First-principles data

When V2Ru4GaSi (P42/mmc) is calculated with DFT-r2SCAN, the mass per unit volume is 9.564 g cm⁻³, the mean nearest-neighbor separation is 2.566 Å, the cell length a is 5.952 Å, the c is 5.920 Å, the average bond length from Ga to its 8 closest atoms is 2.587 Å and the average bond length from Si to its 8 closest atoms is 2.573 Å.
When the neutral C interstitial in AuLaAs (P3m1) (27-atom supercell, referenced to the pure elements) is calculated with SevenNet-l3i5 (machine-learned potential), the ΔE_f is 2.5 eV.
When a Zr atom occupying a Ca lattice site in Cu2CaO3 (Pmmn) (substituted fraction x = 1/8) is calculated with DFT-r2SCAN, the cell length a is 4.242 Å, the b lattice parameter is 9.753 Å, the c is 3.526 Å, the average bond length at the dopant site (6 nearest neighbors) is 2.129 Å and the change in average atomic volume is 0.012 %.
When Nb6Mo5Al (Immm) is calculated with PET-MAD-S 1.6 (machine-learned potential) (remark: without LO-TO splitting), the highest Γ-point phonon frequency is 304 cm⁻¹.